Simulation summary

Calculations on NbAlBi [#9] (with the lattice vectors of NbGaBi) with PBE yield a mean distance to the nearest neighbour of 2.818 Å and a mean distance from the Al site to its 4 nearest neighbours of 2.874 Å.
Calculations on Ba2TiPbO6 [#123] (P = 8 GPa) with PBEsol yield a change in volume of -4.853 %.